* IrCo2Ni2Al5 [P4mm], Ir_Ni (q = 0) defect (next to 8 Al, 1 Co, 1 Ir and 4 Ni), 40-atom cell, from the pure elements: DFT-PBEsol formation energy -0.4 eV
* BaAg6In6 [C2/m], Ba_In (q = 0) defect (site 3 of 3), 26-atom cell, from the pure elements: DFT-r2SCAN formation energy 0.9 eV
* AgCu4Zn8 [C2/m], V_Zn (q = 0) defect (site 3 of 4), 26-atom cell, from the pure elements: DFT-HSE06 (remark: doubtful: it includes the strain energy of another functional's geometry) formation energy 1.1 eV
* SrLa2InN [P4/mmm], V_N (q = 0) defect, 30-atom cell, from the pure elements: r2SCAN+D3(BJ)-ATM formation energy 3.6 eV
* Mg3MoO6 [R3], V_Mo (q = 0) defect, 70-atom cell, from the pure elements: DFT-HSE06 (remark: doubtful: it includes the strain energy of another functional's geometry) formation energy 15.6 eV
* ordered Hg0.5Zn0.5Se0.25Te0.75 [Pm], V_Zn (q = 0) defect (site 2 of 4), 32-atom cell, from the pure elements: SOGGA (remark: doubtful: it includes the strain energy of another functional's geometry) formation energy 1.9 eV
* SnGe2Si4 [R3m], V_Si (q = 0) defect (site 2 of 8), 42-atom cell, from the pure elements: DFT-HSE06 (remark: doubtful: it includes the strain energy of another functional's geometry) formation energy 1.8 eV
* ordered In0.2Al0.8P0.8As0.2 [Imm2], In_Al (q = 0) defect (site 3 of 4), 30-atom cell, from the pure elements: DFT-HSE06 (remark: doubtful: it includes the strain energy of another functional's geometry) formation energy 0.8 eV
* Mg6GaSn [P4/mmm], C_i (q = 0) defect, 32-atom cell, from the pure elements: DFT-r2SCAN formation energy 0.3 eV
* SrLa2RuO6 [R-3], V_La (q = 0) defect, 30-atom cell, from the pure elements: TPSS (remark: doubtful: it includes the strain energy of another functional's geometry) formation energy 6.9 eV
* LaPd6Bi [P4/mmm], V_Pd (q = 0) defect (next to 4 La and 8 Pd), 32-atom cell, from the pure elements: optB88-vdW (remark: doubtful: it includes the strain energy of another functional's geometry) formation energy 1.3 eV
* InGa2As2Sb [Cm], neutral In vacancy, 36-atom cell, from the pure elements: DFT-PBEsol formation energy 2.9 eV